Computed values

r2SCAN+U+rVV10 shifted to the HSE06 gap run on Rb2MnBr4 (I4/mmm, tetragonal) finished: long-wavelength limit of the optical refractive index n_∞ = 1.75, high-frequency dielectric constant ε_∞ = 3.05, index of refraction at 589 nm = 1.78, optical birefringence (λ → ∞) = 0.008, refractive-index anisotropy at 589 nm = 0.010, Abbe number = 31
r²SCAN run on Sc3Co7B2 (R-3m) finished: ρλ along the worst axis = 35.0 ×10⁻¹⁶ Ω m²
r²SCAN run on YRhGa3 (Pm-3m) finished: average net Bader charge per Y atom = 1.60 e, average net Bader charge per Rh atom = -1.07 e, average net Bader charge per Ga atom = -0.18 e
r2SCAN+rVV10 run on AuNb2Te4 (P3m1, trigonal) (remark: metallic, and in good metals electrons carry most of the heat) finished: Pugh ratio (K/G) = 2.05, longitudinal elastic wave velocity (v_l) = 3.12 km s⁻¹, speed of sound (transverse waves) = 1.70 km s⁻¹, Debye sound velocity v_D = 1.89 km s⁻¹, characteristic Debye temperature Θ = 190 K, κ_ph,min = 0.41 W/m-K
r2SCAN+rVV10 run on K3GaSb2 (Ibam, orthorhombic) finished: average net Bader charge per K atom = 0.75 e, average net Bader charge per Ga atom = 0.26 e, average net Bader charge per Sb atom = -1.25 e
r²SCAN run on Fe3Ni12Al (P4/mmm, tetragonal) finished: average net Bader charge per Fe atom = 0.53 e, average net Bader charge per Ni atom = -0.30 e, average net Bader charge per Al atom = 2.03 e
r²SCAN run on BiAlF6 (R-3) finished: first-order pressure coefficient of the electronic gap = -18.7 meV/GPa, calculated ∂E_g/∂(ln V) = 0.35 eV, calculated slope of the minimum direct gap vs. ln(V/V_0) = 0.35 eV, bulk modulus = 18.6 GPa
r2SCAN+rVV10 run on C17H8F3N5 (P-1, triclinic) finished: Bader volume averaged over C sites = 9.4 Å3, Bader volume averaged over H sites = 6.4 Å3, Bader volume averaged over N sites = 16.6 Å3, Bader volume averaged over F sites = 15.5 Å3